First-principles data

Task: estimate the PBE+D3(BJ) result for HfZrS2Se2 (P-3m1) (uniaxial strain ∥ [1-100]: +1%) (remark: without LO-TO splitting).
Answer: ω_max(Γ) 324 cm-1

Task: estimate the DFT-PBE result for a two-dimensional structure of PbSnO2 (under an in-plane biaxial strain of +2%).
Answer: softest optical mode frequency at q = 0 (negative if unstable) 86.18 cm-1

Q: What does DFT (LDA) give for a two-dimensional structure of Sb2Te3?
A: The calculated bandgap energy is 0.62 eV.

Q: What does SevenNet-l3i5 (machine-learned potential) give for LiMg14BiO16 (P4/mmm)?
A: The atomic volume is 10.3 Å³/atom.

Q: What does Stillinger-Weber (force field) give for Zn5Se2Te3 (I-4m2) (uniaxial strain ∥ [001]: -3%)?
A: The atomic volume is 25.9 Å³/atom.

Q: What does revPBE+D3(BJ) give for wurtzite AlN (P63mc) (+3% uniaxial strain along [11-20], other dimensions held)?
A: The average electron effective mass is 0.34 m_e.

Task: estimate the rSCAN result for LiPbTiH6 (I-4m2).
Answer: net magnetization 0.08 Bohr magnetons per atom

Q: What does DFT (r2SCAN) give for a sheet of HgGaSSe (-1% biaxial strain in its plane)?
A: The calculated bandgap energy is 0.00 eV.

Q: What does DFT (LDA) give for Hf2Nb2CN3 (Pm) (under biaxial strain of +1.5% in the (001) plane, other dimensions fixed)?
A: The electronic density of states near the Fermi level (within about 0.2 eV) is 0.281 states/eV per atom.

Task: estimate the rVV10 result for CdSnSe2Te (R3m).
Answer: mass density 6.200 g/cm³, ⟨d_NN⟩ 2.882 Å, lattice parameter a 4.213 Å, lattice parameter c 27.00 Å and avg. NN distance at the Cd site (3 neighbors) 2.726 Å

Q: What does DFT-PBEsol give for NbCoPb (F-43m) (biaxially strained by +1.5% in the (110) plane)?
A: The softest optical mode frequency at q = 0 (negative if unstable) is 169.8 cm-1.

Task: estimate the HSE06+D4 result for SrCaO2 (R-3m) (uniaxial strain ∥ [0001]: +1.2%).
Answer: calculated bandgap energy 4.95 eV

Task: estimate the DFT (LDA) result for VBr2 (P-3m1) (in the VI2 lattice).
Answer: elastic stiffness coefficient c11 48.55 GPa, elastic stiffness coefficient c12 2.04 GPa, elastic stiffness coefficient c13 -4.48 GPa, elastic stiffness coefficient c33 -5.37 GPa, elastic stiffness coefficient c44 2.42 GPa and largest on-site spin moment 3.180 μ_B

Q: What does DFT (r2SCAN) give for MgZnGeSb2 (P-6m2)?
A: The electronic density of states near the Fermi level (within about 0.2 eV) is 0.349 states/eV per atom.

In experiments on MnCo2Si (Fm-3m) at ambient pressure, a = 5.654 Å (bulk).
Task: estimate the DFT-PBEsol result for Heusler MnCo2Si (Fm-3m) (at 2.5 GPa).
Answer: lattice parameter a 5.541 Å, mass density 7.842 g/cm³, ⟨d_NN⟩ 2.399 Å, shortest center-to-vertex distance in the Mn coordination polyhedron 2.399 Å, longest Mn bond length in the first coordination shell 2.399 Å and volume change -0.993 %

Q: What does DFT-PBEsol give for In3AlN4 (Pm) (biaxially strained by +1.5% in the (001) plane)?
A: The average electron effective mass is 0.06 m_e.

Q: What does DFT-PBEsol give for BaSrF2Cl2 (R-3m) (remark: doubtful)?
A: The directionally averaged hole effective mass (harmonic mean) is 4.481 m_e.

Task: estimate the DFT-PBEsol result for BaSrZr2O6 (Amm2) (biaxially strained by -0.5% in the (001) plane).
Answer: longest Zr bond length in the first coordination shell 2.108 Å and lattice strain perpendicular to the (001) planes 0.392 %

Q: What does PET-MAD-S 1.6+D3(BJ) (machine-learned potential) give for AgBiF4 (R-3m)?
A: The elastic stiffness coefficient c44 is 19.38 GPa, the isotropic Poisson ratio (VRH) is 0.339, the v_L (polycrystal) is 3.869 km/s, the polycrystalline transverse sound velocity is 1.909 km/s and the Debye temperature Θ_D from the average sound velocity is 256.8 K.

Task: estimate the DFT-PBE result for TiMoCoPt (F-43m) (remark: not the ground state).
Answer: atomic volume 14.2 Å³/atom

Q: What does PET-MAD-S 1.6 (machine-learned potential) give for LuAl3C3 (P63/mmc) (in the ScAl3C3 lattice)?
A: The modulus of rigidity (Hill average) is 151.4 GPa, the Hill-averaged Young's modulus is 353.3 GPa, the elastic stiffness coefficient c11 is 375.5 GPa, the elastic stiffness coefficient c12 is 90.94 GPa, the elastic stiffness coefficient c13 is 77.06 GPa and the elastic stiffness coefficient c33 is 351.4 GPa.

Task: estimate the PW91 result for LuIn2Al (P4/mmm).
Answer: atomic volume 22.5 Å³/atom

Q: What does DFT (r2SCAN) give for ZnInAlO4 (Imma) (uniaxial strain ∥ [010]: -1.5%)?
A: The calculated lowest direct bandgap is 2.867 eV.

Task: estimate the DFT (LDA) result for PbGeO2 (Cm).
Answer: atomic volume 16.1 Å³/atom

Q: What does DFT-PBE give for FeRu (Pm-3m)?
A: The calculated bandgap energy is 0.00 eV.

Q: What does PBE+D3(BJ) give for Hf3V2S2Se8 (P3m1) (+2.4% uniaxial strain along [1-100])?
A: The lattice parameter a is 3.627 Å, the lattice parameter c is 29.17 Å, the mass density is 6.758 g/cm³, the ⟨d_NN⟩ is 2.563 Å, the shortest center-to-vertex distance in the V coordination polyhedron is 2.396 Å and the longest V bond length in the first coordination shell is 2.569 Å.

Task: estimate the DFT-PBEsol result for Co3Cu4Pt (P3m1) (+1.6% biaxial strain in the (0001) plane).
Answer: atomic volume 11.9 Å³/atom

Q: What does DFT-PBE give for KNaInHg (P4/nmm)?
A: The mass density is 4.797 g/cm³, the ⟨d_NN⟩ is 3.482 Å, the lattice parameter a is 5.135 Å, the lattice parameter c is 9.914 Å and the avg. NN distance at the K site (14 neighbors) is 3.788 Å.

Task: estimate the HSE06@PBE result for ZnGeO2 (P4mm) (under an applied pressure of 1 GPa).
Answer: calculated lowest direct bandgap 2.556 eV

Q: What does r2SCAN+rVV10 give for maricite-type NaMnPO4 (remark: not the ground state)?
A: The largest on-site spin moment is 4.182 μ_B.

Task: estimate the DFT-PBE result for MnCu7Sb4 (Amm2) (uniaxial strain ∥ [001]: -2%).
Answer: longest Mn bond length in the first coordination shell 2.883 Å and avg. transverse strain ε_T 0.818 %

Q: What does DFT-PBE give for Ga5P3As2 (R3m)?
A: The E_f is -0.38 eV/atom.